Calculated properties

| Crystal | Space group | Theory | Result |
|---|---|---|---|
| orthorhombic zirconium tungsten nitride (ZrW₂N₃) | Cmc2₁ | PET-MAD-S 1.6 (machine-learned potential) | modulus of rigidity (Hill average) 168.1 GPa; Young's modulus E in the Hill approximation 424.0 GPa; largest normal-mode wavenumber at the simulation cell's Brillouin-zone center 558.8 1/cm; Poisson's ratio (Hill) 0.261; longitudinal wave velocity of the polycrystalline aggregate 6.357 km s⁻¹; isotropic aggregate V_S 3.616 km s⁻¹ |
| rhombohedral Cu₃TaTe₃Se | R3m | PET-OMat-S+D3(BJ) (machine-learned potential) | modulus of rigidity (Hill average) 23.73 GPa; Young's modulus E in the Hill approximation 58.13 GPa; largest normal-mode wavenumber at the simulation cell's Brillouin-zone center 256.2 1/cm; ΔH_mix relative to Cu₃TaTe₄ (P-43m) and Cu₃TaSe₄ (P-43m) 0.149 meV/atom |
| trigonal Ga₃PAsSb | P3m1 | SevenNet-l3i5 (machine-learned potential) | modulus of rigidity (Hill average) 28.49 GPa; Young's modulus E in the Hill approximation 73.81 GPa; elastic stiffness coefficient c11 103.1 GPa; elastic stiffness coefficient c12 43.49 GPa; elastic stiffness coefficient c13 36.37 GPa; elastic stiffness coefficient c33 102.3 GPa |
| Li4ZrTiO6 | C2 | DFT-PBEsol | modulus of rigidity (Hill average) 77.94 GPa; Young's modulus E in the Hill approximation 192.8 GPa; largest normal-mode wavenumber at the simulation cell's Brillouin-zone center 711.5 1/cm; ΔH_mix relative to Li₂ZrO₃ (C2/c) and Li₂TiO₃ (C2/c) 5.558 meV/atom; Poisson's ratio (Hill) 0.237; longitudinal wave velocity of the polycrystalline aggregate 7.577 km s⁻¹ |
| Na4Zn4AsPSb2 | I4mm | SevenNet-l3i5 (machine-learned potential) | modulus of rigidity (Hill average) 11.15 GPa; Young's modulus E in the Hill approximation 29.96 GPa; largest normal-mode wavenumber at the simulation cell's Brillouin-zone center 212.1 1/cm; ΔH_mix relative to Na₂Zn₂AsSb (P4mm) and Na₂Zn₂PSb (P4mm) -0.590 meV/atom |
| CoCu | P-3m1 | MACE-MPA-0 (machine-learned potential) | modulus of rigidity (Hill average) 63.03 GPa; Young's modulus E in the Hill approximation 167.0 GPa; elastic stiffness coefficient c11 261.7 GPa; elastic stiffness coefficient c12 136.2 GPa; elastic stiffness coefficient c13 87.25 GPa; elastic stiffness coefficient c33 284.8 GPa |
| In2Sc5N7 | C2/m | PET-MAD-S 1.6+D3(BJ) (machine-learned potential) | modulus of rigidity (Hill average) 136.7 GPa; Young's modulus E in the Hill approximation 333.5 GPa; largest normal-mode wavenumber at the simulation cell's Brillouin-zone center 651.2 1/cm; Poisson's ratio (Hill) 0.220; longitudinal wave velocity of the polycrystalline aggregate 8.185 km s⁻¹; isotropic aggregate V_S 4.903 km s⁻¹ |
| rhombohedral indium aluminum oxide (InAlO₃) | R3c | DFT-PBE | modulus of rigidity (Hill average) 95.14 GPa; Young's modulus E in the Hill approximation 240.7 GPa; elastic stiffness coefficient c11 353.0 GPa; elastic stiffness coefficient c12 144.7 GPa; elastic stiffness coefficient c13 84.75 GPa |
| rhombohedral ordered In₀.₅Ga₀.₅Se₀.₅Te₀.₅ | R3m | PET-OMAD-S+D3(BJ) (machine-learned potential) | modulus of rigidity (Hill average) 20.09 GPa; Young's modulus E in the Hill approximation 50.50 GPa; elastic stiffness coefficient c11 74.11 GPa; elastic stiffness coefficient c12 24.33 GPa; elastic stiffness coefficient c13 16.71 GPa; elastic stiffness coefficient c33 53.40 GPa |
| triclinic ordered In₀.₇₅Ga₀.₂₅Te | P-1 | PET-OMat-S (machine-learned potential) | modulus of rigidity (Hill average) 17.46 GPa; Young's modulus E in the Hill approximation 44.59 GPa; Poisson's ratio (Hill) 0.277; longitudinal wave velocity of the polycrystalline aggregate 2.983 km s⁻¹; isotropic aggregate V_S 1.657 km s⁻¹; Debye temperature (elastic) 176.5 K |
| LuScY2O6 | Cm | DFT-PBEsol | modulus of rigidity (Hill average) 34.67 GPa; Young's modulus E in the Hill approximation 95.50 GPa; largest normal-mode wavenumber at the simulation cell's Brillouin-zone center 644.9 1/cm; Poisson's ratio (Hill) 0.377; longitudinal wave velocity of the polycrystalline aggregate 5.449 km s⁻¹; isotropic aggregate V_S 2.421 km s⁻¹ |
| cubic TeSe₇ | Pm-3m | PET-OMAD-S (machine-learned potential) | modulus of rigidity (Hill average) 15.55 GPa; Young's modulus E in the Hill approximation 43.52 GPa; elastic stiffness coefficient c11 118.9 GPa; elastic stiffness coefficient c12 48.63 GPa; elastic stiffness coefficient c44 8.36 GPa; largest normal-mode wavenumber at the simulation cell's Brillouin-zone center 193.0 1/cm |
| monoclinic ordered MgIn₀.₅Al₁.₅O₄ | Cm | MACE-MPA-0 (machine-learned potential) | modulus of rigidity (Hill average) 70.88 GPa; Young's modulus E in the Hill approximation 186.4 GPa; Poisson's ratio (Hill) 0.315; longitudinal wave velocity of the polycrystalline aggregate 7.985 km s⁻¹; isotropic aggregate V_S 4.153 km s⁻¹; Debye temperature (elastic) 627.0 K |
| monoclinic lanthanum manganese iridium arsenide (LaMn₂Ir₂As₁₂) | C2/m | PET-OMat-S (machine-learned potential) | modulus of rigidity (Hill average) 95.30 GPa; Young's modulus E in the Hill approximation 225.7 GPa |
| monoclinic Sn₆Ge₈Si₅C | Pm | SevenNet-0 (machine-learned potential) | modulus of rigidity (Hill average) 18.03 GPa; Young's modulus E in the Hill approximation 48.83 GPa; largest normal-mode wavenumber at the simulation cell's Brillouin-zone center 523.6 1/cm; ΔH_mix relative to Sn₃Ge₄Si₃ (R3m) and Sn₃Ge₄C₃ (R3m) 29.36 meV/atom; Poisson's ratio (Hill) 0.354; empirically estimated Vickers hardness 2.723 GPa |
| trigonal cadmium nickel sulfide (CdNiS₂) | P3m1 | PET-OMat-S (machine-learned potential) | modulus of rigidity (Hill average) 15.80 GPa; Young's modulus E in the Hill approximation 43.82 GPa; elastic stiffness coefficient c11 85.14 GPa; elastic stiffness coefficient c12 54.14 GPa; elastic stiffness coefficient c13 45.61 GPa; elastic stiffness coefficient c33 123.2 GPa |